Computed values

BaZrGe2O7 in C2 by r²SCAN -> upper bound on the polarization switching barrier 451 meV atom⁻¹, ideal polarisation reversal field (upper limit) 116 MV/cm, energy difference ΔE (non-polar reference minus polar structure) 451 meV atom⁻¹
Cu2CoSiS4 in Pmn21 by r²SCAN -> upper bound on the polarization switching barrier 264 meV atom⁻¹, polar double-well depth (upper bound) 264 meV atom⁻¹, ideal polarisation reversal field (upper limit) 72.3 MV/cm, energy difference ΔE (non-polar reference minus polar structure) 264 meV atom⁻¹
Ba2N8Si5 in Pmn21, #31 by r²SCAN -> upper bound on the polarization switching barrier 270 meV atom⁻¹, polar double-well depth (upper bound) 238 meV atom⁻¹, ideal polarisation reversal field (upper limit) 97.7 MV/cm, energy difference ΔE (non-polar reference minus polar structure) 270 meV atom⁻¹
Cl3NPr4S3 in P63mc, #186 by r²SCAN (remark: 4f levels left out) -> upper bound on the polarization switching barrier 218 meV atom⁻¹, polar double-well depth (upper bound) 218 meV atom⁻¹, energy difference ΔE (non-polar reference minus polar structure) 218 meV atom⁻¹
O4WY in C2, #5 by r2SCAN+U -> upper bound on the polarization switching barrier 204 meV atom⁻¹
B2O6RbSb in Cc, #9 by r²SCAN -> upper bound on the polarization switching barrier 545 meV atom⁻¹, ideal polarisation reversal field (upper limit) 277 MV/cm, energy difference ΔE (non-polar reference minus polar structure) 464 meV atom⁻¹
B2KO6Sb in Cc, #9 by r²SCAN -> upper bound on the polarization switching barrier 551 meV atom⁻¹, ideal polarisation reversal field (upper limit) 281 MV/cm, energy difference ΔE (non-polar reference minus polar structure) 453 meV atom⁻¹
Al4O11Y4 in Pm, #6 by r²SCAN -> upper bound on the polarization switching barrier 61.1 meV atom⁻¹, polar double-well depth (upper bound) 61.1 meV atom⁻¹, energy difference ΔE (non-polar reference minus polar structure) 61.1 meV atom⁻¹
GaAl7N8 in Cm by r²SCAN -> upper bound on the polarization switching barrier 378 meV atom⁻¹, polar double-well depth (upper bound) 218 meV atom⁻¹, ideal polarisation reversal field (upper limit) 154 MV/cm, energy difference ΔE (non-polar reference minus polar structure) 218 meV atom⁻¹
zinc iodate in P21, #4 by r²SCAN -> upper bound on the polarization switching barrier 382 meV atom⁻¹, polar double-well depth (upper bound) 210 meV atom⁻¹, ideal polarisation reversal field (upper limit) 117 MV/cm, energy difference ΔE (non-polar reference minus polar structure) 210 meV atom⁻¹
Cr4OF11 in C2 by r2SCAN+U -> upper bound on the polarization switching barrier 56.9 meV atom⁻¹
RbAu(IO3)4 in C2 by r²SCAN -> upper bound on the polarization switching barrier 302 meV atom⁻¹, ideal polarisation reversal field (upper limit) 127 MV/cm, energy difference ΔE (non-polar reference minus polar structure) 302 meV atom⁻¹